DFT results

| compound | symmetry | system | functional | mean distance to the nearest neighbour [Å] | distance between the film's outermost nuclei [Å] | shortest distance between two atoms [Å] |
|---|---|---|---|---|---|---|
| MnP-type MoAs | Pnma | (100) surface, 9.1 Å film | DFT (PBE) | 2.550 | 8.173 | 2.511 |
| Cu2InAlO4 | C2/m | (010) surface, 4.6 Å film | DFT (PBEsol) | 1.845 | 3.256 | 1.759 |
| sodium chloride (NaCl) | - | (110) facet, 8.1 Å thick | DFT (PBE) | 2.728 | 6.087 | 2.706 |
| Ti₂TaW₃ (112̄0) | P3m1 | 6.7 Å thick | r2SCAN meta-GGA | 2.682 | 4.566 | 2.636 |